Simulation summary

gas-phase reaction Co(iPr-amd)2 + H2O → Co(OH)(iPr-amd) + HiPr-amd, iPr-amd: N,N'-diisopropylacetamidinato by ωB97M(2)//PBE0-D3(BJ) (remark: not checked against measurements) -> ΔH_298K for the reaction 73.6 kJ/mol
Mo (110), bare, MoOCl4 adsorbed on a full inhibitor layer of acetylacetone (enol) (bound by Hacac → C5H7O2* + ½ H2; 3.3 per nm²), less one molecule per cell,, in-plane cell area 1.54 nm², pressure of the gas 10 Pa by transition-state theory on r2SCAN+rVV10 (remark: not checked against measurements; with estimated vibrations) -> lg θ$_{eq}$ for molecular adsorption at 400 °C, with no reactions considered 0.0
one Mo atom on free-standing graphene with a four-atom hole (one C and its three neighbours) whose 6 rim atoms each carry one H, at the transition state for passing through by r2SCAN+rVV10 -> vertical distance from the sheet midplane 0.53 Å, electrons lost by Mo according to Bader charge analysis 0.99 e, Hirshfeld spin moment of Mo 3.50 Bohr magnetons, total spin magnetic moment 4 Bohr magnetons, minimum Mo–C distance 2.16 Å, structural deformation energy of the sheet 1.44 eV
N$_{2}$O* on β-Ga$_{2}$O$_{3}$(010) fluorinated with 2.9 on-top and 8.7 bridging F per nm², molecular adsorbate, areal density 0.73 nm⁻² by RPBE-D3//r2SCAN+rVV10 (remark: not checked against measurements; the surface is metastable, as it has a lower form) -> E$_{ad}$ (negative values indicate attraction to the surface) -0.27 eV